Simulation summary

Within PBEsol, Si3C (11-20) (space group R3m) (d_slab = 8.2 Å) is found to have an electronic DOS in a window of about ±0.2 eV centered on the Fermi energy of 0.292 states/eV per atom.

Within WC, ThCr2Si2-type SrCo2P2 (101) (d_slab = 7.1 Å) is found to have an electronic DOS in a window of about ±0.2 eV centered on the Fermi energy of 0.530 states/eV per atom.

FeNiB2 (100) (space group I-4m2) (d_slab = 4.4 Å) was studied in PBE, where its electronic DOS in a window of about ±0.2 eV centered on the Fermi energy equals 0.603 states/eV per atom, its spin polarization near the Fermi level equals -33.70 % and its largest atomic spin magnetic moment equals 1.966 Bohr magnetons.

CaF2-type CoSi2 (111) (d_slab = 12.3 Å) was studied in PBE, where its electronic DOS in a window of about ±0.2 eV centered on the Fermi energy equals 0.522 states/eV per atom.

CuVOTe (space group P4/nmm) was studied in PBEsol, where its electronic DOS in a window of about ±0.2 eV centered on the Fermi energy equals 0.514 states/eV per atom, its spin polarization near the Fermi level equals 74.85 % and its largest atomic spin magnetic moment equals 1.998 Bohr magnetons.

Within PBEsol, the (111) surface of LiAu3 (space group Pm-3m) (9.2 Å film) (remark: doubtful) is found to have an electronic DOS in a window of about ±0.2 eV centered on the Fermi energy of 0.300 states/eV per atom.

Within LDA, LaMgSi (110) (space group I41md) (d_slab = 6.1 Å) is found to have an electronic DOS in a window of about ±0.2 eV centered on the Fermi energy of 0.865 states/eV per atom.

Within LDA, MnP-type NiGe is found to have an electronic DOS in a window of about ±0.2 eV centered on the Fermi energy of 0.301 states/eV per atom.